{"compound": "free-standing (001) slab of monoclinic (P21/c) Hf0.5Zr0.5O2 with 6 cation layers", "system": "Hf and Zr in alternate planes, 2×1 cell, bare, doped with 2 Sm for Hf and 1 O vacancy per 53 Å² cell, dopants in the middle layers", "method": "LDA on r2SCAN+rVV10 geometries", "remark": "not checked against measurements; includes a rearrangement of a face", "Sm doping energy relative to bixbyite Sm2O3 as reactant and monoclinic HfO2 as product [eV per Sm]": 0.391}
{"compound": "free-standing (-111) slab of monoclinic (P21/c) ZrO2 with 6 cation layers", "system": "bare, defects per 44 Å²: 2 Sm on Zr and 1 V_O, dopant position: middle layers", "method": "r2SCAN on r2SCAN+rVV10 geometries", "remark": "not checked against measurements", "Sm doping energy relative to bixbyite Sm2O3 as reactant and monoclinic ZrO2 as product [eV per Sm]": 0.750, "unsigned change in vacuum-level step relative to the undoped film [eV]": 0.51}